Q: What does HSE06 give for tetragonal Ru-Pt-Al compound RuPtAl2 (space group P4/mmm)?
A: The theoretical band gap is 0.0 eV.

Task: estimate the HSE06 result for orthorhombic perovskite yttrium scandate (uniaxial [100] strain of +0.5%).
Answer: theoretical smallest direct gap 6.292 eV and median energy of the optical transitions 10.24 eV

Task: estimate the PBEsol result for Mn2MoN (space group R3m) (+1% biaxial strain in the (11-20) plane).
Answer: lattice constant c 20.75 Å, density 8.678 g/cm³, mean distance to the nearest neighbour 2.120 Å, shortest distance from N to its first shell of neighbours 1.939 Å, longest distance from N to its first shell of neighbours 1.987 Å and strain normal to the (11-20) plane -0.865 %

Q: What does MS-PBEl give for tetragonal strontium cobalt phosphide (SrCo4P3) (space group P4/mmm)?
A: The energy of formation is -0.7 eV/atom.

Task: estimate the PET-OMat-S (machine-learned potential) result for Sc2IrCo (space group P4/mmm) (remark: without LO-TO splitting).
Answer: top optical phonon 278 cm-1

Task: estimate the LDA result for tetragonal Co-Al compound Co3Al2 (space group P4/mmm).
Answer: density of states within about 0.2 eV of the Fermi level 0.701 states/eV per atom, spin polarisation near the Fermi level -34.65 % and largest spin moment on one atom 1.744 μB

Q: What does HSE06 give for Mo4GaTe4Se4 (space group F-43m) (+0.75% biaxial strain in the (001) plane)?
A: The largest spin moment on one atom is 0.245 μB.

Task: estimate the PBE0 result for orthorhombic tantalum niobium vanadium nitride (TaNb2VN4) (space group Pmm2) (pressurized to 6 GPa).
Answer: theoretical band gap 0.0 eV